Crystal; Space group; Case; Functional; Remark; Substitution energy E_sub [eV]
ordered Ta0.5Nb0.5Ru3; P4/mmm; Pd atom occupying a Ru lattice site (Pd_{Ru}) (next to 8 Ru and 4 Ta), on 1 of 24 sublattice sites; DFT (PBEsol); -; -0.48
Be3P2; Ia-3; Al substituting for Be, 1 in 24; PET-OMAD-S (machine-learned potential); -; 0.11
ordered In1.5Ga0.5O3; R3; Sn atom occupying an In lattice site (Sn_{In}) (site 2 of 3), on 1 of 12 sublattice sites; PBE+D3; doubtful: it includes the strain energy of another functional's geometry; 0.69
2H-AlAgO2; -; Sn atom occupying an Al lattice site (Sn_{Al}), on 1 of 8 sublattice sites; DFT (PBEsol); doubtful; 5.42
InTi3N4; Pm-3m; O atom occupying a N lattice site (O_{N}) (next to 6 Ti), on 1 of 16 sublattice sites; DFT (PBEsol); doubtful; -2.08
Sc2InAlO6; R3; Ti substituting for Al, 1 in 4; DFT-LDA; -; 0.77
GeSi5C6; P3m1; P atom occupying a C lattice site (P_{C}) (site 6 of 6), on 1 of 24 sublattice sites; SevenNet-l3i5 (machine-learned potential); -; 0.98
ordered W0.5Mo0.5Se2; P-6m2; Cl atom occupying a Se lattice site (Cl_{Se}) (next to 3 Mo), -1.6% biaxial strain in the (0001) plane, 1/16 doping; DFT (PBE); doubtful: it includes the strain energy of another functional's geometry; 0.75
ordered Ta0.5Nb0.5Cr2; F-43m; Hf atom occupying a Ta lattice site (Hf_{Ta}), on 1 of 4 sublattice sites; PET-OMAD-S (machine-learned potential); -; 0.07
GeSb2STe3; R3m; Au atom occupying a Ge lattice site (Au_{Ge}), on 1 of 4 sublattice sites; SevenNet-0 (machine-learned potential); doubtful: it includes the strain energy of another functional's geometry; 0.23
BiPt2Y2Sb; R3m; Si atom occupying a Sb lattice site (Si_{Sb}), on 1 of 4 sublattice sites; AM05; doubtful: it includes the strain energy of another functional's geometry; 0.93
Pd2SrAs2; I4/mmm; La atom occupying a Sr lattice site (La_{Sr}), on 1 of 5 sublattice sites; PET-OMAD-S (machine-learned potential); -; -0.68
TiZrHf2N4; I4/mmm; O atom occupying a N lattice site (O_{N}) (next to 2 Hf, 2 Ti and 2 Zr), on 1 of 16 sublattice sites; DFT (PBEsol); -; -1.47
ordered Mo0.5W0.5S2; P-6m2; vanadium atom occupying a Mo lattice site, on 1 of 4 sublattice sites; DFT-LDA; -; 0.04
rock-salt NaF; Fm-3m; Cl substituting for F, 1 in 16; DFT (r2SCAN); doubtful: it includes the strain energy of another functional's geometry; 2.71
Mo2Ta3Zr3Si4; Amm2; W atom occupying a Mo lattice site (W_{Mo}) (next to 1 Mo, 4 Si, 6 Ta and 4 Zr), on 1 of 4 sublattice sites; PET-OMat-S (machine-learned potential); -; 0.19